Computed values

rev-vdW-DF2//PBE0-D3(BJ) predicts that the gas-phase reaction Al(CH3)2F → Al(CH2)F + CH4 (remark: the same calculation in ωB97M-V missed its lab check on main-group barriers) has an Eyring activation enthalpy at 298 K (single step) of 305.0 kJ/mol.

CCSD(T)//ωB97X-D3(BJ) predicts that the gas-phase oxidative-addition pathway from Co(CO)3 + N2H4 to Co(NH2)2(CO)3 (remark: the same calculation in ωB97M-V missed its lab check on activation energies; a large T1 diagnostic; its basis overbinds saddles with such heavy atoms, so the barrier is probably too low) has an enthalpic barrier at 298 K from infinitely separated reactants along the doublet reaction path of 45.0 kJ/mol.

rev-vdW-DF2//PBE0-D3(BJ) gives the gas-phase reaction Al(CH3CH(CH2)CH3)2(Me-amd) → Al(CH3NC(CH2)NCH3)(CH3CH(CH2)CH3) + CH3CH(CH3)CH3 (Me-amd: N,N'-dimethylacetamidinate) (remark: the same calculation in ωB97M-V missed its lab check on main-group barriers) an Eyring activation enthalpy at 298 K (single step) of 222.4 kJ/mol.

ωB97M(2)//PBE0-D3(BJ) predicts that the gas-phase reaction BH2(OEt) → BH2(OH) + C2H4 (remark: not checked against measurements) has a one-step enthalpy of the transition state relative to the reactants at 298 K of 268.6 kJ/mol.

PBE0-D3(BJ) gives the gas-phase reaction Bi(OiPr)3 → BiH(OiPr)2 + Me2CO (remark: not checked against measurements) a one-step enthalpy of the transition state relative to the reactants at 298 K of 139.3 kJ/mol and an activation entropy ΔS‡ at T = 298 K and p = 1 bar for a single step of 7 J/(mol K).

r²SCAN-D4//PBE0-D3(BJ) gives the gas-phase reaction Ir(iPr-amd)(CO)2 + H2 → IrH(CO)2 + HiPr-amd (iPr-amd: N,N'-diisopropylacetamidinato) (remark: not checked against measurements; the saddle lies below the separated products; oxidative addition wasn't searched) a ΔH‡ (298 K), one step, relative to separated reactants of 87.0 kJ/mol.

PBE0-D3(BJ)//ωB97X-D3(BJ) gives the reaction of VOCl3 with SiH4 to form VO(SiH3)Cl2 and HCl in the gas phase (remark: not checked against measurements) an enthalpy barrier at 298 K with respect to the free reactants on the singlet potential energy surface of 139.2 kJ/mol.

PBE0-D3(BJ) predicts that the gas-phase reaction IrCl3 + NH3 → IrCl2(NH2) + HCl (remark: not checked against measurements; the products need a change of spin; the barrier from the reactants' complex may be much higher) has a ΔH‡ (298 K), one step, relative to separated reactants of 4.0 kJ/mol and an activation entropy at 298 K and 1 bar for a single step, relative to separated reactants of -143 J/(mol K).

r²SCAN-D4//PBE0-D3(BJ) gives the gas-phase reaction SiMe2(OMe)2 + NH3 → SiMe2(NH2)(OMe) + MeOH (remark: not checked against measurements; the barrier from the reactants' complex may be much higher) a ΔH‡ (298 K), one step, relative to separated reactants of 119.1 kJ/mol.

ωB97M(2)//PBE0-D3(BJ) gives the gas-phase reaction BBr3 + H2O → BBr2(OH) + HBr (remark: not checked against measurements; the barrier from the reactants' complex may be much higher) a ΔH‡ (298 K), one step, relative to separated reactants of 33.2 kJ/mol.

ωB97M-V//ωB97X-D3(BJ) predicts that the gas-phase protolysis WH2Cp2 + HI → WHCp2I + H2 (remark: this method missed its lab check on activation energies) has an enthalpy barrier at 298 K with respect to the free reactants on the singlet potential energy surface of 84.4 kJ/mol.

PW6B95-D3(BJ)//ωB97X-D3(BJ) predicts that the gas-phase reaction Al(CH3CH(CH3)O)(CH3)2 + cyclo[NHSiH2NHSiH2] → Al(NHSiH2NHSiH2CH3)(CH3CH(CH3)O)(CH3) (second reactant: a molecular model of a silazane ring of two Si; surface modeled: silicon nitride) (remark: not checked against measurements; a structure keeps a stray imaginary mode) has an enthalpy barrier at 298 K with respect to the free reactants on the singlet potential energy surface of -33.9 kJ/mol.

r²SCAN-D4//ωB97X-D3(BJ) gives the gas-phase ligand exchange Ta(CH3)3Cl2 + Si2H6 → TaH(CH3)3Cl + SiH3SiH2Cl (remark: not checked against measurements) an enthalpy barrier at 298 K with respect to the free reactants on the singlet potential energy surface of 104.9 kJ/mol.

PBE0-D3(BJ) gives the gas-phase reaction Ru(EtCp)Me(CO)2 + NH3 → RuMe(NH2)(CO)2 + EtCpH (remark: not checked against measurements; the saddle lies below the separated products; the barrier from the reactants' complex may be much higher) a ΔH‡ (298 K), one step, relative to separated reactants of 146.8 kJ/mol and an activation entropy at 298 K and 1 bar for a single step, relative to separated reactants of -154 J/(mol K).

PBE0-D3(BJ) gives the gas-phase reaction Si(NEtMe)4 → Si(NHMe)(NEtMe)3 + C2H4 (remark: not checked against measurements) a one-step enthalpy of the transition state relative to the reactants at 298 K of 282.3 kJ/mol and an activation entropy ΔS‡ at T = 298 K and p = 1 bar for a single step of -8 J/(mol K).

PW6B95-D3(BJ)//ωB97X-D3(BJ) predicts that the gas-phase reaction HfCpCl3 + Si(NH2)4 → Hf(NH2)CpCl2 + SiCl(NH2)3 (second reactant: a molecular model of an amino group; surface modeled: silicon nitride) (remark: not checked against measurements; the saddle lies below the separated products; another of the model's groups binds in the highest saddle, which may lie too low) has an enthalpy barrier at 298 K with respect to the free reactants on the singlet potential energy surface of -25.5 kJ/mol.